{"compound": "KNb6S8", "space_group": "P-3, trigonal", "method": "r2SCAN+rVV10", "intraband plasma frequency maximised over crystal directions [eV]": 3.76, "plasma frequency anisotropy (ωp,max − ωp,min) [eV]": 3.19}
{"compound": "SrSn", "space_group": "Cmcm, orthorhombic", "method": "r2SCAN+rVV10", "intraband plasma frequency maximised over crystal directions [eV]": 3.15, "plasma frequency anisotropy (ωp,max − ωp,min) [eV]": 1.39}
{"compound": "LiSr2Sn3", "space_group": "P6/mmm, hexagonal", "method": "r2SCAN+rVV10", "intraband plasma frequency maximised over crystal directions [eV]": 3.68, "plasma frequency anisotropy (ωp,max − ωp,min) [eV]": 1.86}
{"compound": "CaHf2S4", "space_group": "R-3m, rhombohedral", "method": "r2SCAN+rVV10", "intraband plasma frequency maximised over crystal directions [eV]": 4.90, "plasma frequency anisotropy (ωp,max − ωp,min) [eV]": 4.05}
{"compound": "Pt2B", "space_group": "P-3m1", "method": "r2SCAN+rVV10", "intraband plasma frequency maximised over crystal directions [eV]": 7.26, "plasma frequency anisotropy (ωp,max − ωp,min) [eV]": 0.41}
{"compound": "Nb2Te", "space_group": "P4/nmm, tetragonal", "method": "r2SCAN+rVV10", "intraband plasma frequency maximised over crystal directions [eV]": 2.79, "plasma frequency anisotropy (ωp,max − ωp,min) [eV]": 1.01}
{"compound": "Cs2Mo3As3", "space_group": "P-6m2, hexagonal", "method": "r2SCAN+rVV10", "intraband plasma frequency maximised over crystal directions [eV]": 2.47}
{"compound": "CsLa2GeCl2", "space_group": "P-3m1", "method": "r2SCAN+rVV10", "intraband plasma frequency maximised over crystal directions [eV]": 3.28, "plasma frequency anisotropy ωp,mid/ωp,min": 3.6}
{"compound": "Zr2P3S", "space_group": "P4mm, tetragonal", "method": "r2SCAN+rVV10", "intraband plasma frequency maximised over crystal directions [eV]": 5.99, "plasma frequency anisotropy (ωp,max − ωp,min) [eV]": 4.85}
{"compound": "NaAlGe", "space_group": "P4/nmm, tetragonal", "method": "r2SCAN+rVV10", "intraband plasma frequency maximised over crystal directions [eV]": 1.64, "plasma frequency anisotropy (ωp,max − ωp,min) [eV]": 1.32}
{"compound": "Pd2In3", "space_group": "P-3m1", "method": "r2SCAN+rVV10", "intraband plasma frequency maximised over crystal directions [eV]": 6.27, "plasma frequency anisotropy (ωp,max − ωp,min) [eV]": 1.45}
{"compound": "Ta3Te2", "space_group": "Cmme, orthorhombic", "method": "r2SCAN+rVV10", "intraband plasma frequency maximised over crystal directions [eV]": 1.84}
{"compound": "MoPo2Se2", "space_group": "P-6m2, hexagonal", "method": "r2SCAN+rVV10", "intraband plasma frequency maximised over crystal directions [eV]": 7.86, "average in-plane plasma frequency [eV]": 7.86}
{"compound": "Lu2Mg2Ir", "space_group": "I4/mmm, tetragonal", "method": "r2SCAN+rVV10", "intraband plasma frequency maximised over crystal directions [eV]": 4.59, "plasma frequency anisotropy (ωp,max − ωp,min) [eV]": 0.76}
{"compound": "NdPt4B", "space_group": "P6/mmm, hexagonal", "method": "r2SCAN+rVV10", "intraband plasma frequency maximised over crystal directions [eV]": 5.66, "plasma frequency anisotropy (ωp,max − ωp,min) [eV]": 2.92}
{"compound": "BaRh2Ga2", "space_group": "I4/mmm", "method": "r2SCAN+rVV10", "intraband plasma frequency maximised over crystal directions [eV]": 2.81, "plasma frequency anisotropy (ωp,max − ωp,min) [eV]": 0.13}